Simulation summary

* K₃B₂Ta₂NbO₁₂ (Amm2): GGA-PBEsol energy of mixing from K3B2Ta3O12 and K3B2Nb3O12 in the P-62m structure 0.052 meV/atom